transition-state theory on r2SCAN+rVV10 run on NH-covered TiN(111) with one group on every site that the next nitrogen layer would occupy, RuO4 adsorbed, 0.93 nm² cell (remark: not checked against measurements; a structure isn't fully relaxed; includes a rearrangement of the surface) finished: Arrhenius activation energy of molecular desorption (250 °C) = 2.69 eV, log10 of the prefactor of molecular desorption in s⁻¹ (250 °C) = 16.4, log10 of the rate constant of molecular desorption in s⁻¹ (150 °C) = -15.6, log10 of the rate constant of molecular desorption in s⁻¹ (250 °C) = -9.5, log10 of the rate constant of molecular desorption in s⁻¹ (350 °C) = -5.4, log10 of the rate constant of molecular desorption in s⁻¹ (450 °C) = -2.4
DD-r2SCAN run on zircon-type HfSiO4, Al at the Si position (AlSi), net spin 2 μB at charge +1 and 1 μB at charge 0 (remark: the same atoms are lower as another defect) finished: mass-weighted displacement ΔQ between the charge states (+1/0) = 3.07 amu^½ Å, largest displacement of an atom between the charge states (+1/0) = 0.19 Å
DFT (r2SCAN) run on amorphous In-Ga-Zn oxide (In:Ga:Zn = 1:3:6), Zn atom (bonded to 4 O at 1.94 to 2.02 Å) (the lower in coupling of 2 such), defect-free, quenched sample 3 (remark: such values missed their lab check; a learned potential made the glass) finished: quadrupole coupling C_Q of ⁶⁷Zn = -17.4 MHz, field-gradient asymmetry η = 0.54
scalar-relativistic r2SCAN run on Na + Si system (two neutral atoms in free space), lowest electronic state found, spin-unrestricted finished: expectation value of S² (2.4 Å apart) = 3.75
hybrid DFT (HSE06) run on diamond cubic Si, complex of substitutional S and interstitial C (S_Si–C_i), charge +1, spin 1/2, about Cs symmetry, nucleus: Si with 1 S at 2.26 Å and 3 Si at 2.32 to 2.38 Å, 3.25 Å from the atom with the most spin, mean of 2 alike (remark: the isotropic part lacks core polarization) finished: principal ²⁹Si hyperfine value (smallest in size) = -14.9 MHz, principal ²⁹Si hyperfine value (middle in size) = -15.3 MHz, principal ²⁹Si hyperfine value (largest in size) = -31.3 MHz
rev-vdW-DF2//r2SCAN+rVV10 run on amorphous SiO2 with 4.1 OH per nm², reaction Ru(dmbd)(CO)3 → Ru(dmbd)(CO)2* + CO (Ru(dmbd)(CO)3 = tricarbonyl(2,3-dimethylbutadiene)ruthenium) at a full inhibitor layer of trimethoxy(propyl)silane (bound by Si(nPr)(OMe)3 + H* → SiC5H13O2* + CH4O; 2.8 per nm²), less one molecule per cell,, 1.45 nm² cell (remark: not checked against measurements; a spectator ligand has slipped on or left its metal; one patch of a glass that a learned potential made; the separated products may be too high; the slab has a lower form) finished: reaction energy (from the separated reactants to the separated products) = 2.04 eV
DFT (PBEsol) run on rutile TiO2, (110) film clamped to the lattice of IrO2, space group Cmm2, the ideal rutile cell's axes a ≤ b (remark: the same calculation in r2SCAN+rVV10 missed its lab check; the cell is polar, so this may be a frozen ferroelectric's response; r2SCAN+rVV10 missed a lab check of how strain shifts anatase's soft mode; undoped rutile TiO2 comes out much too soft) finished: soft-mode frequency along a = 165 cm-1, soft-mode frequency along b = 165 cm-1, soft-mode frequency along c = 262 cm-1, soft-mode share of the ionic permittivity along a = 0.45, soft-mode share of the ionic permittivity along b = 0.45, soft-mode share of the ionic permittivity along c = 0.89
hybrid DFT (HSE06) run on theta-Al2O3, N at the O position (NO), charge +2, spin 1/2, on the O site with 3 Al at a mean 1.83 Å, about C1 symmetry, nucleus: Al with 3 O at 1.72 to 1.75 Å and 1 N at 1.91 Å, 1.91 Å from the atom with the most spin (remark: the isotropic part lacks core polarization) finished: isotropic ²⁷Al hyperfine coupling a = -24.2 MHz, axial ²⁷Al hyperfine coupling b (A∥ = a + 2b) = 1.38 MHz
DD-PBE0 on HSE06 geometries run on monoclinic Ga2O3, Cr at the Ga position (CrGa), charge 0, spin 3/2, on the Ga site with 6 O at a mean 2.00 Å, about Cs symmetry, nucleus: Ga with 4 O at 1.83 to 1.87 Å, 3.41 Å from the atom with the most spin, mean of 2 alike finished: quadrupole coupling eQVzz/h of ⁶⁹Ga = 15.3 MHz, net spin on the atom (in its Voronoi cell) = 0.001 electrons
HISS run on InGaZnO4 (P2/m), vacancy of Ga next to interstitial H, with its cations ordered, net spin 1 μB at charge -1 and 0 μB at charge -2 (remark: one charge is never the lowest (negative U)) finished: mass-weighted displacement ΔQ between the charge states (-1/-2) = 3.95 amu^½ Å, largest displacement of an atom between the charge states (-1/-2) = 0.23 Å
PBE0-D3(BJ) run on gaseous ScI2 finished: Sc-I distance (centre to ligand) = 2.669 Å, intrinsic atomic orbital charge on the central Sc = 0.95 e, Bader charge on the central Sc = 1.41 e
DFT (LDA) run on wurtzite Al0.67Sc0.33N with Be on 6.25% of the cation sites and compensating vacancies on 2.08% of the N sites, stress-free, one quasi-random Al29Sc16Be3N47 cell (remark: not checked against measurements) finished: lattice constant a = 3.234 Å, lattice constant c = 4.901 Å
hybrid DFT (HSE06) run on monoclinic HfO2, N at the O position (NO), in its lowest form at each charge (remark: the supercell may bias an open shell's anisotropy; not checked against measurements) finished: slope of the formation energy with tensile biaxial strain in the (001) plane (charge +4, Fermi level at the valence band top) = -9 meV/%, slope of the formation energy with tensile strain under uniaxial stress along [100] (charge +4, Fermi level at the valence band top) = 14 meV/%
DFT (LDA) run on an NbOI2-type monolayer of NbOCl2, at +4% strain along the metal-oxygen chain axis with the other axis held, relaxed from a polar start (remark: the same calculation in r2SCAN+rVV10 missed its lab check) finished: polar displacement of the metals along the metal-oxygen chain axis = 0.198 Å
LC-ωPBE-D3(BJ)/SMD//B3LYP-D4 run on reaction of Si(NH2)3-NH2 (SiN cluster model) with liquid water to break the Si-N bond, 3 further explicit waters, in pure water, associative path (remark: this method missed its lab check; the change with temperature is unreliable; ωB97M-V's Si-N barriers are far below those from measured etch rates) finished: log10 of the Eyring rate per bond in s⁻¹ (80 °C, in pure water) = 0.9, log10 of the Eyring rate per bond in s⁻¹ (160 °C, in pure water) = 1.7
r2SCAN with HSE06 band edges run on 3C-SiC, interstitial Ag (Ag_i), in the growth that favours it most, with chemical potentials relative to the elements of 0 eV for Ag (remark: a lower state may be missing; not checked against measurements) finished: formation energy with Fermi level at valence band top (charge +1) = 8.39 eV, formation energy with Fermi level in mid gap = 9.51 eV